Calculated properties

Crystal  Space group  Method  Result
orthorhombic Ga4Ag2YCa  Amm2, no. 38  DFT (r2SCAN)  ρ × λ (worst axis) 32.3 ×10⁻¹⁶ Ω m²
orthorhombic GaCuRhCa2  Imm2, no. 44  DFT (r2SCAN)  ρ × λ (worst axis) 29.3 ×10⁻¹⁶ Ω m²
tetragonal AuTa2Ti  P4mm, no. 99  DFT (r2SCAN)  ρ × λ (worst axis) 12.5 ×10⁻¹⁶ Ω m²
tetragonal Co2CaSi2  I4/mmm, no. 139  DFT (r2SCAN)  ρ × λ (worst axis) 18.8 ×10⁻¹⁶ Ω m²
tetragonal RhCo4  I4/m, no. 87  DFT (r2SCAN)  ρ × λ (worst axis) 7.50 ×10⁻¹⁶ Ω m²; current spin polarisation P 33 %
CoPt3Te8  C2/m  r2SCAN+rVV10  ρ × λ (worst axis) 43.6 ×10⁻¹⁶ Ω m²
hexagonal lanthanum monosulfide (LaS)  P6_3/mmc, no. 194  r2SCAN+rVV10  ρ × λ (worst axis) 102 ×10⁻¹⁶ Ω m²
monoclinic La4GeP2S  P2/m, no. 10  r2SCAN+rVV10  ρ × λ (worst axis) 116 ×10⁻¹⁶ Ω m²
tetragonal Co2Ti3  P4/mmm, no. 123  DFT (r2SCAN)  ρ × λ (worst axis) 19.3 ×10⁻¹⁶ Ω m²; current spin polarisation P 37 %
Ca5In2  Ibam  DFT (r2SCAN)  ρ × λ (worst axis) 213 ×10⁻¹⁶ Ω m²
tetragonal In8AgMg5  I-4, no. 82  DFT (r2SCAN)  ρ × λ (worst axis) 20.9 ×10⁻¹⁶ Ω m²
tetragonal Ir2RhMn  I-4m2, no. 119  DFT (r2SCAN)  ρ × λ (worst axis) 22.0 ×10⁻¹⁶ Ω m²
rhombohedral TiMn3Ag3S8  R-3m, no. 166  DFT (r2SCAN)  ρ × λ (worst axis) 64.8 ×10⁻¹⁶ Ω m²; current spin polarisation P 100 %
trigonal Au2PdMg6  P-3m1, no. 164  DFT (r2SCAN)  ρ × λ (worst axis) 12.6 ×10⁻¹⁶ Ω m²
tetragonal RhVNb6  I4/mmm, no. 139  DFT (r2SCAN)  ρ × λ (worst axis) 20.2 ×10⁻¹⁶ Ω m²
La2Au3Al4Ge  P-4m2  DFT (r2SCAN)  ρ × λ (worst axis) 35.1 ×10⁻¹⁶ Ω m²
TaV2Sb  P42/mmc  DFT (r2SCAN)  ρ × λ (worst axis) 37.7 ×10⁻¹⁶ Ω m²
tetragonal Ru5Sc4Y  P4/mmm, no. 123  DFT (r2SCAN)  ρ × λ (worst axis) 9.11 ×10⁻¹⁶ Ω m²
La3Pt3Ga  C2/m  DFT (r2SCAN)  ρ × λ (worst axis) 25.4 ×10⁻¹⁶ Ω m²
ScNbSnC  P63mc  DFT (r2SCAN)  ρ × λ (worst axis) 25.8 ×10⁻¹⁶ Ω m²
tetragonal AlNi7Si2  I4/mmm, no. 139  DFT (r2SCAN)  ρ × λ (worst axis) 19.6 ×10⁻¹⁶ Ω m²
rhombohedral Zn2Mg15Y2  R-3m, no. 166  DFT (r2SCAN)  ρ × λ (worst axis) 26.3 ×10⁻¹⁶ Ω m²
monoclinic CrV2As4  C2/m, no. 12  DFT (r2SCAN)  ρ × λ (worst axis) 28.7 ×10⁻¹⁶ Ω m²; current spin polarisation P -22 %
orthorhombic In5Ag4Sr2  Immm, no. 71  DFT (r2SCAN)  ρ × λ (worst axis) 20.4 ×10⁻¹⁶ Ω m²